compound; space group; case; functional; remark; result
gaseous Cu(NEtMe); -; name: (ethylmethylamido)copper; ωB97X-D3(BJ); -; Cu-N distance 1.833 Å
the reaction AlH2F* → AlHF* + H* on Al/Co-terminated CoAl(110); -; -; harmonic transition-state theory on r2SCAN+rVV10//rev-vdW-DF2; "the same calculation in rev-vdW-DF2 missed its lab check on barriers; the slab's lower magnetic state isn't used"; "log10 of the forward rate constant in s⁻¹ (200 °C) 13.0; log10 of the forward rate constant in s⁻¹ (300 °C) 13.1; log10 of the forward rate constant in s⁻¹ (400 °C) 13.1; log10 of the backward rate constant in s⁻¹ (300 °C, per site at unit coverages) 11.7; log10 of the reaction probability per collision from the gas (300 °C) 0.0"
EtOH adsorbed on bare Cu(100); -; coverage 0.99 per nm², intact; r2SCAN+rVV10; this method missed its lab check; adsorption energy (negative if bound) -0.73 eV
cyclo[CH2CH2CH2CH2CH2] adsorbate on the Si-terminated (111) surface of NiSi2; -; -; detailed balance with unit sticking on optB88-vdW//rev-vdW-DF2; the same calculation in rev-vdW-DF2 missed its lab check on binding energies; "log10 of the desorption rate constant in s⁻¹ (200 °C) 11.0; log10 of the desorption rate constant in s⁻¹ (300 °C) 11.7; log10 of the desorption rate constant in s⁻¹ (400 °C) 12.2"
Cl-doped stepped Rh(211) (one dopant atom on the Rh site 0.7 Å below the surface); -; Cl moves off-site on relaxation; rev-vdW-DF2; metastable, as the impurity lies lower away from the site; "height of Cl above the clean surface's top atoms 0.79 Å; displacement of Cl from the lattice site 2.38 Å; distance from Cl to the nearest Rh 2.36 Å; Bader charge of Cl -0.39 e; largest displacement of a host atom 0.10 Å"
quartz (SiO2); P3221; N(O)–N(O) center, charge -1, spin 1/2, about C1 symmetry, nucleus: N with 2 Si at 1.67 Å, part of the defect and with the most spin; HSE; HSE06, which gave the structure, may spread the hole too far; "principal ¹⁴N hyperfine value (smallest in size) -10.5 MHz; principal ¹⁴N hyperfine value (middle in size) -11.3 MHz; principal ¹⁴N hyperfine value (largest in size) 74.6 MHz; core-polarization part of the isotropic ¹⁴N hyperfine coupling -28.2 MHz"
initially adsorbate-free anatase TiO2(101) with 2.6 × 10¹⁴ O atoms/cm² replaced, 2 Br for each O; -; removal of one surface atom as TiBr4(g), in-plane supercell area: 1.16 nm2; RPBE//r2SCAN+rVV10; "not checked against measurements; an upper bound"; removal energy (at the easiest site found, with any ligands taken from the surface) 2.36 eV
hexafluorobutadiene adsorbed on hydroxylated wurtzite ZnO(10-10), with 3.0 terminal OH, 3.0 bridging OH and 3.0 H2O per nm²; -; coverage 0.75 per nm², intact; HSE06-D3//r2SCAN+rVV10; "not checked against measurements; at best metastable, as a reacted form is lower in r2SCAN+rVV10"; adsorption energy (negative if bound) -0.43 eV
surface reaction AlH(CH3)2(a) → AlH(CH3)(a) + CH3(a) on Al-terminated θ-CuAl2(001) prefunctionalized with 2.2 acac groups/nm²; -; 1.83 nm² cell, acac: acetylacetonate; optB88-vdW//rev-vdW-DF2; "the same calculation in rev-vdW-DF2 missed its lab check on clean surfaces' barriers; the layer has a lower arrangement that the search missed; the surface itself rearranges; counts from the reactant's rearranged layer; the clean surface's cell may differ in width"; energy of the transition state less that on the clean surface, both relative to the gas -0.10 eV
wurtzite-type AlN with gallium substituted on 16.7% and lutetium on 16.7% of the cation sites; -; stress-free, Al32Ga8Lu8N48 SQS supercell, one configuration; DFT-LDA; -; longitudinal sound speed along c at open circuit 7.69 km/s
a-In–Ga–Zn–O with cation ratio In:Ga:Zn = 1:2:1; -; "O atom (bonded to 1 Ga and 2 Zn; 3.21 Å from the defect) at an O vacancy holding two H (charge +2; as one H on metal and a hydroxyl; the missing O was bonded to 1 In, 2 Ga and 1 Zn; nearest metals Zn at 1.8 Å, In at 2.0 Å, Ga at 2.4 Å, Ga at 2.8 Å and Ga at 3.2 Å)"; HSE06 on r2SCAN geometries; "such values missed their lab check; a learned potential made the glass; includes a lasting rearrangement of the glass"; quadrupole coupling C_Q of ¹⁷O 5.10 MHz
Mo2N; I41/amd; freestanding [100]-oriented nanowire, 0.8 nm in diameter,, wire stoichiometry Mo12N6, 18 atoms in the 1D unit cell, temperature 300 K, axial current flow; PBEsol + non-self-consistent spin-orbit coupling on rescaled r2SCAN geometries; "not checked against measurements; partly reconstructed from the ideal cut"; "ballistic conductance 3.92 G₀; ballistic conductance per cross-sectional area 0.609 ×10¹⁵ S/m²; ratio to the bulk's ballistic conductance per area 0.647; ratio to the bulk's conductivity (at the same constant relaxation time) 0.662"
aqueous [Ga(NO2)(H2O)5]²⁺ ion; -; "octahedral, singlet, ligand bound by 1 O; ligand, in any protonation state: nitrite"; ωB97M-V/SMD//B3LYP-D4 with no outer waters; -; "intrinsic atomic orbital charge on Ga 1.39 e; intrinsic atomic orbital charge on the NO2 ligand -0.61 e; mean intrinsic atomic orbital charge per water ligand 0.24 e; intrinsic atomic orbital charge on the most positive H 0.458 e"
diamond-cubic Ge; Fd-3m; point defect v(Ge), total magnetization (μB): 2 for q = -2, 1 for q = -3; r²SCAN; "the spin is unsure; one charge would lose its carrier to a band; depends on the cell's size; such values missed their lab check"; "relaxation energy (charge -2, from the geometry of charge -3) 0.03 eV; Huang Rhys factor (charge -2, from the geometry of charge -3) 3.4; effective phonon energy (charge -2, along the -2/-3 configuration coordinate) 9 meV; relaxation energy (charge -3, from the geometry of charge -2) 0.04 eV; Huang Rhys factor (charge -3, from the geometry of charge -2) 3.5; effective phonon energy (charge -3, along the -2/-3 configuration coordinate) 11 meV"
gas-phase dissociative electron attachment e⁻ + GaH(NMe2)2 → GaH(NMe2)⁻ + NMe2; -; -; B2GP-PLYP-D3(BJ)//ωB97X-D3(BJ); not checked against measurements; thermochemical threshold energy at 0 K 2.01 eV
gas-phase reaction MoCl5(OSiMe3) → MoCl5 + OSiMe3; -; -; CCSD(T)//PBE0-D3(BJ); not checked against measurements; bond dissociation enthalpy at 298 K 256.3 kJ/mol
gaseous AlFBr2; -; name: dibromofluoroaluminium; ωB97X-D3(BJ); -; "Hirshfeld charge on the Al atom 0.58 e; Hirshfeld charge on the F atom -0.29 e; Hirshfeld charge on each Br atom -0.14 e"
F on O's site in a stack of amorphous HfO2 and amorphous SiO2 between TiN(001) electrodes with 1.7 more O per nm²; -; z = 2.1 Å from the electrode's outer plane, interface 2 (with amorphous SiO2), 1 Si + 1 Ti coordination, 8.6×10¹³ cm⁻²; r²SCAN; one site in one model; "number of Bader electrons that the electrode gains from the defect 0.45; length of the F atom's shortest bond, to Si 1.63 Å; Bader charge of the F atom -0.89 e"
bare Si(100) surface with buckled (asymmetric) dimers ordered p(2×2); -; reaction MoO2Cl2 → MoO2Cl* + Cl* (dissociative adsorption), 1.18 nm² simulation cell; RPBE//r2SCAN+rVV10; "not checked against measurements; a more strongly bound state lies off this path; an electron probably moves on adsorption; the surface has already gained unpaired spins"; adsorption energy before reaction (negative if bound) -0.63 eV
amorphous In-Ga-Zn oxide (In:Ga:Zn = 1:3:6); -; "Zn atom (neighbours O at 1.90, 1.92, 1.99 and 2.08 Å; nearest metal Ga at 2.72 Å; 4.28 Å from the defect) at an O vacancy (charge +1; the missing O was bonded to 2 Ga and 2 Zn; nearest metals Ga at 1.8 Å, Zn at 1.9 Å, Ga at 2.4 Å, Zn at 2.4 Å and Ga at 3.5 Å)"; r²SCAN; "a learned potential made the glass; this form is never the stable one in HSE06"; "net s spin on the atom (in its PAW sphere) 0.002 electrons; net p spin on the atom (in its PAW sphere) 0.002 electrons; net d spin on the atom (in its PAW sphere) 0.002 electrons"
Ir; Fm-3m; freestanding (110) thin film (t = 0.68 nm), thickness: 5 atomic layers, adsorbate: F (ordered, top side only), coverage: 9.5 atoms/nm²; PBEsol on rescaled r2SCAN geometries; functionals differ widely on its moments; density of states at the Fermi level (per atom of the conductor) 1.53 states/(eV atom)
Pb-site vacancy defect within a 180° ferroelectric domain wall lying in the (110) plane of tetragonal PbTiO3; -; under SrTiO3 epitaxial constraint on a and b, charge state -2, defect at (0, 0, 0) in paraelectric-cell coordinates, wall area per defect 91 Å²; PBEsol on r2SCAN+rVV10 geometries; not checked against measurements; barrier for the same area of wall without the defect 0.330 eV
an extra Mg atom in organosilicate glass (SiCOH) with one methyl group to each Si; -; charge +2, mean over cells; r2SCAN+rVV10 on r2SCAN geometries; "not checked against measurements; the glass is a bond-switching model"; barrier to migrate 10 Å from its lowest site 2.17 eV
zinc blende Al0.83Sc0.17N doped with 12.5% La on the cation sites; -; stress-free, Al34Sc8La6N48 SQS supercell, one configuration; r2SCAN+rVV10; -; volume per cation site 24.17 Å³